Calculated properties

Within r2SCAN, SrZn2Sb2 in P-3m1 (-3% uniaxial strain along [11-20]) is found to have a DOS near E_F (about ±0.2 eV) of 0.014 states/eV per atom, a strain energy of 6.525 meV per atom and an applied uniaxial stress (σ > 0 for tension) of -2.650 GPa.